Simulation summary

hybrid DFT (HSE06) predicts that Ag5Co (Cmmm, no. 65) (remark: not the ground state) has a calculated band gap Eg of 0.00 eV.
hybrid DFT (HSE06) gives Li2MoTe4 (I-42m) (at 1 GPa) a calculated band gap Eg of 0.50 eV.
vdW-DF-C09 predicts that Pd2TiZr2Si3 (Cmc21, no. 36) (on the lattice of Zr2TiCo2Si3) has a calculated band gap Eg of 0.00 eV.
HISS gives RuNb7 (Im-3m, no. 229) a calculated band gap Eg of 0.00 eV.